## Ag2AlF5 [Immm]
PBEsol results
calculated band gap: 1.35 eV

## MgAl2Se4 [R-3m]
HSE06+D3 results
calculated band gap: 2.15 eV

## strontium molybdenum oxide SrMoO4 [Cmcm]
PBEsol results
calculated band gap: 3.94 eV

## Ta2VW3 intermetallic [P4/mmm], (110) slab, 6.7 Å slab
HSE12s results
calculated band gap: 0.00 eV

## ScZrTiNbC4 [Imma]
PBEsol+DMFT results
calculated band gap: 0.00 eV

## lanthanum gold sulfide LaAuS2 [R-3m], (10-10) slab, 7.7 Å slab
BEEF-vdW results
remark: doubtful: the gap is so narrow that the bands may be crossed or inverted
calculated band gap: 0.03 eV

## NbPd2 intermetallic, (110) film, ≈9 Å thick, Nb → Ta substitution at the outermost Nb sites
r2SCAN results
calculated band gap: 0.00 eV

## MgIn2P2 [P63/mmc], (10-10) surface, 10.2 Å film
r2SCAN results
calculated band gap: 0.00 eV